{"formula": "m-HfO2 (-111) slab in vacuum (P21/c, 5 cation layers)", "case": "with 1 × (O replaced by 2 F) on each face per 44 Å² cell", "xc": "r2SCAN+rVV10", "remark": "not checked against measurements; the k-mesh can miss a band edge", "mean electron affinity χ of the two faces, referenced to the bulk conduction band minimum [eV]": 2.84}
{"formula": "free-standing Hf0.5Zr0.5O2 slab (parent phase: polar orthorhombic Pca21, orientation: (010), cation layers: 6)", "case": "polar axis c, Hf and Zr in alternate planes, with 2 H2O taken up on each face per 27 Å² cell", "xc": "one-shot HSE06 on r2SCAN+rVV10 orbitals and geometries", "remark": "not checked against measurements; sensitive to the arrangement of H; the k-mesh can miss a band edge", "mean electron affinity χ of the two faces, referenced to the bulk conduction band minimum [eV]": 1.96}
{"formula": "a free-standing (101) film of 5 cation layers cut from tetragonal (P42/nmc) ZrO2", "case": "indexed on a 3.6 × 3.6 × 5.2 Å cell, with 4 HF taken up on each face per 45 Å² cell", "xc": "r2SCAN+rVV10", "remark": "not checked against measurements; sensitive to the arrangement of H; the k-mesh can miss a band edge", "mean electron affinity χ of the two faces, referenced to the bulk conduction band minimum [eV]": 2.83}